{"compound": "In-Zn-O in the amorphous phase (In:Zn at. ratio 1:3)", "system": "Zn atom (bonded to 4 O; to 5 O without the defect; 2.10 Å from the defect) at an O vacancy (charge 0; the missing O was bonded to 1 In and 3 Zn; nearest metals In at 1.7 Å, Zn at 1.8 Å, Zn at 2.1 Å, Zn at 2.5 Å and In at 3.3 Å)", "method": "r²SCAN", "remark": "not checked against measurements; a learned potential made the glass; it may ionize in a larger cell; with the core hole its sign may differ", "initial-state Zn 1s core-level shift (CLS) from the mean Zn binding energy in the defect-free film [eV]": 0.18, "initial-state ΔBE(Zn 1s) vs. the same atom without the defect [eV]": 0.54}
{"compound": "amorphous 3:2:1 indium-gallium-zinc oxide", "system": "Zn atom (bonded to 4 O; 3.51 Å from the defect) at an O vacancy (charge 0; the missing O was bonded to 2 In and 1 Ga; nearest metals In at 1.7 Å, In at 1.9 Å, Ga at 2.6 Å, Ga at 3.1 Å and Ga at 3.4 Å)", "method": "r²SCAN", "remark": "not checked against measurements; a learned potential made the glass; with the core hole its sign may differ", "initial-state Zn 1s core-level shift (CLS) from the mean Zn binding energy in the defect-free film [eV]": 0.09, "initial-state ΔBE(Zn 1s) vs. the same atom without the defect [eV]": -0.06}
{"compound": "amorphous In-Zn oxide (In:Zn = 1:5)", "system": "Zn atom (bonded to 4 O; to 3 O without the defect; 2.37 Å from the defect) at interstitial H (charge -1; as a hydroxyl; nearest metals Zn at 2.2 Å, Zn at 2.3 Å, Zn at 2.4 Å, Zn at 2.4 Å and Zn at 2.5 Å)", "method": "r²SCAN", "remark": "not checked against measurements; a learned potential made the glass; metals trap two of the electrons, and in HSE06 such forms are almost never as stable as charge +1; includes a lasting rearrangement of the glass; without the cell's charged background, about 0.2 eV higher per unit of positive charge; with the core hole its sign may differ", "initial-state Zn 1s core-level shift (CLS) from the mean Zn binding energy in the defect-free film [eV]": 0.06, "initial-state ΔBE(Zn 1s) vs. the same atom without the defect [eV]": -0.71}
{"compound": "amorphous In-Ga-Zn oxide (In:Ga:Zn = 5:1:3)", "system": "Zn atom (neighbours O at 2.01, 2.03, 2.05, 2.08, 2.39 and 2.40 Å; nearest metal In at 3.11 Å; 3.78 Å from the defect) at an O vacancy (charge +2; the missing O was bonded to 2 In and 2 Zn; nearest metals Zn at 1.8 Å, Zn at 2.0 Å, In at 2.4 Å, In at 2.4 Å and Ga at 3.1 Å)", "method": "r²SCAN", "remark": "not checked against measurements; a learned potential made the glass; includes a lasting rearrangement of the glass; without the cell's charged background, about 0.2 eV higher per unit of positive charge; with the core hole its sign may differ", "initial-state Zn 1s core-level shift (CLS) from the mean Zn binding energy in the defect-free film [eV]": -0.19, "initial-state ΔBE(Zn 1s) vs. the same atom without the defect [eV]": -0.53}
{"compound": "amorphous In-Ga-Zn oxide (In:Ga:Zn = 1:1:2)", "system": "Zn atom (bonded to 4 O; 3.24 Å from the defect) at an O vacancy holding two H (charge 0; as two H on metals; the missing O was bonded to 2 In and 2 Zn; nearest metals Zn at 1.8 Å, In at 2.2 Å, In at 2.4 Å, Zn at 2.6 Å and Ga at 3.3 Å)", "method": "r²SCAN", "remark": "not checked against measurements; a learned potential made the glass; with the core hole its sign may differ", "initial-state Zn 1s core-level shift (CLS) from the mean Zn binding energy in the defect-free film [eV]": 0.43, "initial-state ΔBE(Zn 1s) vs. the same atom without the defect [eV]": 0.02}
{"compound": "Ga-Zn-O in the amorphous phase (Ga:Zn at. ratio 1:2)", "system": "Zn atom (neighbours O at 1.92, 1.95 and 2.06 Å; H at 1.59 Å; nearest metal Zn at 2.82 Å; 1.59 Å from the defect) at interstitial H (charge -1; as H on metal; nearest metals Zn at 1.6 Å, Zn at 1.7 Å, Ga at 2.5 Å, Zn at 2.9 Å and Zn at 2.9 Å)", "method": "r²SCAN", "remark": "not checked against measurements; a learned potential made the glass; usually not the lowest form at this charge; includes a lasting rearrangement of the glass; without the cell's charged background, about 0.2 eV higher per unit of positive charge; with the core hole its sign may differ", "initial-state Zn 1s core-level shift (CLS) from the mean Zn binding energy in the defect-free film [eV]": 0.07, "initial-state ΔBE(Zn 1s) vs. the same atom without the defect [eV]": 0.40}
{"compound": "amorphous 1:3:6 indium-gallium-zinc oxide", "system": "Zn atom (neighbours O at 1.90, 1.96, 2.03 and 2.06 Å; nearest metal Ga at 2.75 Å; 2.36 Å from the defect) at interstitial H (charge +1; as a hydroxyl; nearest metals Zn at 2.4 Å, Zn at 2.4 Å, Zn at 2.6 Å, Ga at 2.8 Å and Zn at 2.8 Å)", "method": "r²SCAN", "remark": "not checked against measurements; a learned potential made the glass; includes a lasting rearrangement of the glass; without the cell's charged background, about 0.2 eV higher per unit of positive charge; with the core hole its sign may differ", "initial-state Zn 1s core-level shift (CLS) from the mean Zn binding energy in the defect-free film [eV]": 0.14, "initial-state ΔBE(Zn 1s) vs. the same atom without the defect [eV]": 0.37}
{"compound": "Ga-Zn-O in the amorphous phase (Ga:Zn at. ratio 1:5)", "system": "Zn atom (bonded to 4 O; 3.75 Å from the defect) at interstitial H (charge -1; as H on metal; nearest metals Zn at 1.8 Å, Zn at 1.8 Å, Zn at 2.6 Å, Zn at 2.8 Å and Zn at 2.8 Å)", "method": "r²SCAN", "remark": "not checked against measurements; a learned potential made the glass; usually not the lowest form at this charge; without the cell's charged background, about 0.2 eV higher per unit of positive charge; with the core hole its sign may differ", "initial-state Zn 1s core-level shift (CLS) from the mean Zn binding energy in the defect-free film [eV]": -0.26, "initial-state ΔBE(Zn 1s) vs. the same atom without the defect [eV]": 0.01}
{"compound": "Ga-Zn-O in the amorphous phase (Ga:Zn at. ratio 2:1)", "system": "Zn atom (bonded to 4 O; 3.82 Å from the defect) at interstitial H (charge -1; as a hydroxyl; nearest metals Ga at 2.3 Å, Zn at 2.4 Å, Ga at 2.5 Å, Ga at 2.5 Å and Zn at 2.7 Å)", "method": "r²SCAN", "remark": "not checked against measurements; a learned potential made the glass; metals trap two of the electrons; includes a lasting rearrangement of the glass; without the cell's charged background, about 0.2 eV higher per unit of positive charge; with the core hole its sign may differ", "initial-state Zn 1s core-level shift (CLS) from the mean Zn binding energy in the defect-free film [eV]": 0.98, "initial-state ΔBE(Zn 1s) vs. the same atom without the defect [eV]": 0.56}
{"compound": "melt-quenched amorphous InGaZnO4 (quench rate 270 K/ps)", "system": "Zn atom (bonded to 4 O; to 5 O without the defect; 3.92 Å from the defect) at an O vacancy (charge +2; the missing O was bonded to 1 In, 1 Ga and 1 Zn; nearest metals Zn at 1.9 Å, In at 2.2 Å, Zn at 2.5 Å, Ga at 3.1 Å and Zn at 3.4 Å)", "method": "r²SCAN", "remark": "not checked against measurements; a learned potential made the glass; includes a lasting rearrangement of the glass; without the cell's charged background, about 0.2 eV higher per unit of positive charge; with the core hole its sign may differ", "initial-state Zn 1s core-level shift (CLS) from the mean Zn binding energy in the defect-free film [eV]": 0.35, "initial-state ΔBE(Zn 1s) vs. the same atom without the defect [eV]": 0.57}
{"compound": "Ga-Zn-O in the amorphous phase (Ga:Zn at. ratio 1:1)", "system": "Zn atom (bonded to 4 O; 3.92 Å from the defect) at an O vacancy (charge +2; the missing O was bonded to 1 Ga and 3 Zn; nearest metals Ga at 2.1 Å, Zn at 2.2 Å, Zn at 2.3 Å, Zn at 2.4 Å and Zn at 3.7 Å)", "method": "r²SCAN", "remark": "not checked against measurements; a learned potential made the glass; without the cell's charged background, about 0.2 eV higher per unit of positive charge; with the core hole its sign may differ", "initial-state Zn 1s core-level shift (CLS) from the mean Zn binding energy in the defect-free film [eV]": -0.06, "initial-state ΔBE(Zn 1s) vs. the same atom without the defect [eV]": 0.16}
{"compound": "amorphous In-Zn oxide (In:Zn = 1:2)", "system": "Zn atom (bonded to 4 O; 3.22 Å from the defect) at an O vacancy with one H 3.9 Å away (charge -1; as H on metal; the missing O was bonded to 1 In and 3 Zn; the metals nearest to the vacant site are In at 1.7 Å, Zn at 1.8 Å, In at 2.4 Å, In at 2.5 Å and Zn at 3.2 Å)", "method": "r²SCAN", "remark": "not checked against measurements; a learned potential made the glass; it may ionize in a larger cell; metals trap two of the electrons, and in HSE06 such forms are almost never as stable as charge +1; includes a lasting rearrangement of the glass; without the cell's charged background, about 0.2 eV higher per unit of positive charge; with the core hole its sign may differ", "initial-state Zn 1s core-level shift (CLS) from the mean Zn binding energy in the defect-free film [eV]": -0.34, "initial-state ΔBE(Zn 1s) vs. the same atom without the defect [eV]": -0.10}